Computed values

Compound & Symmetry & System & Functional & Remark & Result \\
\hline
delafossite silver aluminate (101̄0) surface & R3̄m & 5.8 Å slab & PET-MAD-S 1.6 (machine-learned potential) & - & E_surf 2.60 J/m2 \\
RbO₈ & C2/m & - & r²SCAN & - & electronic density of states near the Fermi level (within about 0.2 eV) 0.346 states/eV per atom \\
SrAgBi & F-43m & - & TM & doubtful: it includes the strain energy of another functional's geometry & E_f -0.50 eV per atom \\
Hf2WIrO8 & Cmmm & - & GGA-PBEsol & doubtful & largest single-site spin moment (m_max) 0.098 μB \\
Ti6CuTe2 & - & (10-10) film, about 12 Å thick (on the ordered crystal's own axes), with V for the outermost Ti & GGA-PBEsol & - & electronic density of states near the Fermi level (within about 0.2 eV) 0.844 states/eV per atom; electron spin polarization in an energy window around E_F 5.47 %; largest single-site spin moment (m_max) 1.734 μB \\
Ni2Ge3O8 & C2/m & (100) surface, 4.7 Å film & r2SCAN+rVV10 & doubtful: it includes the strain energy of another functional's geometry & E_surf 0.85 J/m2 \\
InGa2As3 & Pmm2 & Al substituting for Ga (site 2 of 3), 1 in 8 & GGA-PBEsol & - & substitution energy E_sub -0.23 eV \\
Sr₂IrN₂ & I4/mmm & neutral N vacancy defect, supercell size: 25 atoms & HSE06 & - & electronic density of states near the Fermi level (within about 0.4 eV) 0.478 states/eV per atom \\
BaCo₂Ge₂ (100) surface & I4/mmm & 4.0 Å slab & MS0 & doubtful & magnetic moment per atom 0.36 Bohr magnetons per atom \\
Hg₅ZnS₆ & P3m1 & Cd-for-Hg substitution (site 2 of 5), 1 out of 20 & r²SCAN & - & unit-cell edge length a 4.114 Å; c-axis lattice parameter 20.36 Å; average bond length at the dopant site (4 nearest neighbors) 2.533 Å; volume change per atom -0.116 % \\
Ge₂SnF₈ & C2/m & isolated sheet, 3 monolayers & rVV10 & - & ionization potential (IP) 7.35 eV \\
Fe₂CoB₂ (101) surface & P4/mbm & 6.3 Å slab & BEEF-vdW & doubtful: it includes the strain energy of another functional's geometry & E_surf 2.92 J/m2 \\
bismuth diselenide & C2/m & - & rev-vdW-DF2 & - & volume 27.7 Å³ per atom \\
güggenite (MgCu₂O₃) & - & Sb-for-Mg substitution, 1 out of 8 & r2SCAN+SOC & doubtful & substitution energy E_sub 3.88 eV \\
silver metaborate & I4̄2d & - & r²SCAN & - & unit-cell edge length a 4.671 Å; c-axis lattice parameter 6.761 Å \\
nickel metavanadate (001) surface & C2/c & 8.0 Å slab & r2SCAN+rVV10 & - & magnetic moment per atom 0.22 Bohr magnetons per atom \\
Pd₆SnSb₂ & P6̄2m & neutral Pd vacancy defect (12-fold site), supercell size: 27 atoms & GGA-PBEsol & - & electronic density of states near the Fermi level (within about 0.4 eV) 0.379 states/eV per atom \\
HfZr7S4 & C2/m & close pair & r2SCAN-L & - & electronic density of states near the Fermi level (within about 0.4 eV) 0.511 states/eV per atom \\
Chevrel-phase NpMo₆Se₈ & - & - & N12 & - & electronic density of states near the Fermi level (within about 0.4 eV) 1.030 states/eV per atom; electron spin polarization in an energy window around E_F 8.43 %; largest single-site spin moment (m_max) 0.508 μB \\
AlIn₂GaTeSeS₂ & Pm & - & LDA & doubtful: the cell and its end members may not have kept one structure & mixing enthalpy with respect to Pm In₃GaTeSeS₂ and Pm Al₃GaTeSeS₂ 6.009 meV per atom \\
Pd2Cu3Ga8 & Cmmm & (010) surface, 18.4 Å film & optPBE-vdW & - & work function Φ 4.57 eV \\
CaRh₂Al₂ (100) surface & P4/mbm & 7.4 Å slab & HSE06 & doubtful: it includes the strain energy of another functional's geometry & E_surf 1.86 J/m2 \\
MgRhZn & I4mm & - & LDA & - & electronic density of states near the Fermi level (within about 0.4 eV) 0.301 states/eV per atom \\
KH4F5 & I41/a & Se substituting for F (3-fold site), 1 in 20 & LDA & doubtful: it includes the strain energy of another functional's geometry & substitution energy E_sub 5.92 eV \\